Simulation summary

| Formula | Space group | System | Functional | Remark | Result |
|---|---|---|---|---|---|
| amorphous-phase Cu80O20 | - | melt-quench model | LDA on PBEsol geometries | a learned potential made the glass | D(EF) 0.28 states/(eV atom) |
| a-In–Ga–Zn–O with cation ratio In:Ga:Zn = 10:1:1 | - | O atom (bonded to 4 In at 2.08 to 2.29 Å), quenched sample no. 1, free of defects | r²SCAN | such values missed their lab check; a learned potential made the glass | C_Q (e²qQ/h) of ¹⁷O -2.13 MHz; asymmetry parameter η of the electric field gradient tensor 0.58 |
| gas-phase reaction [InEtCl2]2 → 2 InEtCl2 | - | - | r2SCAN-D4//PBE0-D3(BJ) | - | dissociation enthalpy at 298 K 138.7 kJ mol⁻¹ |
| amorphous Al2O3 with 7.2 F per nm² | - | Si atom (bonded to 2 H and 2 Cl) of intact adsorbed SiH2Cl2, coverage 0.90 per nm² | r2SCAN on r2SCAN+rVV10 geometries | one small patch, and a learned potential made the glass; the surface is metastable, as it has a lower form | Bader charge on Si in the ground state 2.73 e; Bader atomic charge q(Si) in the core-hole final state, hole charge counted 1.97 e; Bader electron gain ΔN of the adsorbate in response to core ionization (overestimates the transferred charge) 0.09 |
| *CH2CHC(O)CHCHCHC → *CH2CHC(O)CHCCHC + *H over Rh(111) | - | - | RPBE//rev-vdW-DF2 | not checked against measurements | ΔE_rxn (species adsorbed separately) 0.13 eV |
| CaSi (calcium monosilicide) | No. 63 | no deviation from stoichiometry | PBEsol + transition-state theory with r2SCAN vibrations | the same calculation in r2SCAN missed its lab check on diffusion in compounds; a lower path may exist | diffusion activation energy Q of Ca in the c direction at 300 °C (net atomic transport, not tracer) 2.77 eV; log10 of the mass-transport (non-tracer) diffusion coefficient of Ca along the c axis in cm²/s at 100 °C -38.4; log10 of the mass-transport (non-tracer) diffusion coefficient of Ca along the c axis in cm²/s at 300 °C -25.3; log10 of the mass-transport (non-tracer) diffusion coefficient of Ca along the c axis in cm²/s at 400 °C -21.7 |
| addition RuO4(g) + NH3(g) → RuO3(NH2)(OH)(g) | - | - | r2SCAN-D4 on a saddle from the learned potential OrbMol-v2 | not checked against measurements; DFT didn't confirm this saddle | saddle-point electronic energy on the singlet PES relative to the reactant asymptote 118.6 kJ mol⁻¹ |
| B-tantalum pentoxide | No. 15 | P_O defect, occupying 8f with 2 Ta neighbours at an average 1.92 Å | DD-RSH-CAM | an unsure finite-size correction; this method missed its lab check | transition level ε(7+/5+) measured from the VBM 3.37 eV; transition level ε(7+/5+) measured down from the CBM 2.28 eV |
| the reaction cyclo[CH(SiCl3)CHCHCHCH]* → (Cp)* + SiCl3* on Si-terminated Mo3Si(110) | - | - | RPBE//rev-vdW-DF2 | - | TS energy vs. gas-phase reactant 1.36 eV |
| CH2 adsorbed on Hf/N-terminated HfN(100) | - | - | rev-vdW-DF2 | the program warned about an electronic state | net atoms-in-molecules (AIM) charge of the adsorbate -1.01 e; change in work function due to adsorption of one adsorbate per 1.03 nm² 0.44 eV; harmonic ν_max of the adsorbate 2940 1/cm |
| the aqueous half-reaction [Sb(OH)4(H2O)2]⁺ + 2 e⁻ ⇌ [Sb(OH)4]⁻ + 2 H2O | - | - | ωB97M-V/C-PCM//B3LYP-D4 with no outer waters and a literature proton hydration energy | the same calculation in ωB97M-V/SMD missed its lab check | standard-state reduction potential referenced to SHE 0.63 V |
| free pair of neutral calcium and hafnium atoms | - | lowest-energy electronic state found | scalar-relativistic r2SCAN | - | energy of the next electron configuration found above the lowest at 2.8 Å separation 0.13 eV |
| 4H-SiC | P63mc | Al on Si's site next to interstitial H, 4H polytype, charge 0, Cs symmetry | HSE06 at r2SCAN's lattice | - | hydrogen–carbon bond distance in the defect center 1.100 angstrom; aluminum–hydrogen bond distance in the defect center 1.718 angstrom |
| gas-phase dissociation GaMe2Ph → GaMePh + CH3 | - | - | B2GP-PLYP-D3(BJ)//ωB97X-D3(BJ) | not checked against measurements | BDE at 0 K 3.23 eV |
| InGaZnO4 | P2/m | Si on Ga's site next to Zn on Ga's site, Ga and Zn ordered in rows, charge +1, spin 1/2, about C1 symmetry | PBEsol on HSE06 geometries | - | total gallium spin population -0.01 electrons; total indium spin population 0.00 electrons; total oxygen spin population 0.91 electrons; total silicon spin population 0.00 electrons; total zinc spin population 0.10 electrons |
| a-In–Ga–Zn–O with cation ratio In:Ga:Zn = 1:3:2 | - | O atom (neighbours Ga at 1.90 Å (which has 5 O), In at 2.09 Å (5 O), In at 2.22 Å (6 O)), quenched sample no. 2, free of defects, convolved with a 1 eV broadening function, energies calibrated on the observed peak of ZnO | r2SCAN with a full core hole | not checked against measurements; a learned potential made the glass | peak absorption cross section at the oxygen K edge (1st peak out of 4) 1.07 Mb; O K-edge absorption cross section at the 2nd of 4 peaks 0.55 Mb; O K-edge XANES peak cross-section (peak 3 of 4) 0.52 Mb; O K-edge XAS intensity at the top of peak 4 of 4 (as a cross section) 0.48 Mb |